a single Mo adatom on Al(111) under 1.5% of biaxial compression by RPBE (remark: the same calculation in r2SCAN+rVV10 missed its lab check on metal adatoms; functionals disagree on its spin) -> Eb of the adatom relative to the free atom (negative = bound) -2.632 eV
isolated W adatom on 2 ML of pseudomorphic Nb on Mo(110) by r2SCAN+rVV10 (remark: this method missed its lab check on metal adatoms; the added element's arrangement is assumed) -> Eb of the adatom relative to the free atom (negative = bound) -5.381 eV
single Co atom adsorbed on the Au(111) surface at a biaxial tensile strain of 1.5% by RPBE (remark: the same calculation in r2SCAN+rVV10 missed its lab check on metal adatoms) -> Eb of the adatom relative to the free atom (negative = bound) -2.430 eV
isolated Cu adatom on Rh(111) covered with 0.25 ML of O by r2SCAN+rVV10 (remark: this method missed its lab check on metal adatoms; the program warned about an electronic state; the slab's magnetism may be an artefact; the added element's arrangement is assumed) -> Eb of the adatom relative to the free atom (negative = bound) -3.188 eV
single Pt atom adsorbed on the Ta(110) surface at a biaxial tensile strain of 1.5% by RPBE (remark: the same calculation in r2SCAN+rVV10 missed its lab check on metal adatoms) -> Eb of the adatom relative to the free atom (negative = bound) -6.544 eV